First-principles data

compound	symmetry	system	functional	remark	ionization energy [eV]	expt.
C10H8Br4CdN2(1 1 -2)	P21/c	top layer Br (out of HBr2), then C3H3Br (out of C5H4Br), C2NH2 (out of C3NH2), CdC3H2Br (out of CdC4H2Br2), C2NH (out of C3NH2), C5H3Br (out of C5H4Br) and N, from the bulk band edges	r2SCAN+rVV10	-	6.54	-
NaErCl4(0 1 0)	P2/c	top layer 2 Cl, then Na, from the bulk band edges	r2SCAN+rVV10	4f levels left out	7.70	-
Ca4GaNbO8	P21/c	(10-1) surface, ending in Ca over O, from the bulk band edges	hybrid DFT (HSE06)	-	5.79	-
SmBO3	P-1	(001) surface, ending in 2 O over Sm, from the bulk band edges	DFT (r2SCAN)	4f levels left out	6.50	-
SrGeTeO6(0001)	P312	top layer a half-occupied layer of Sr, then 3 O, from the bulk band edges	hybrid DFT (HSE06)	-	5.59	-
AgZnScF6	P-31c	(10-10) surface, ending in Zn (out of ZnSc) over half a plane of F, half a plane of F, Sc (out of ZnSc) and Ag2F4, from the bulk band edges	DFT (r2SCAN)	-	5.48	-
cubic barium metastannate(1 0 0)	Pm-3m	top layer BaO, then SnO2, from the bulk band edges	DFT (r2SCAN)	-	4.00	BaSnO3 (Pm-3m): ionisation energy 7.01 eV
Mg2Cd2TeSe3(0 0 1)	C2	top layer a half-occupied layer of Se, then Cd, from the bulk band edges	hybrid DFT (HSE06)	-	6.96	-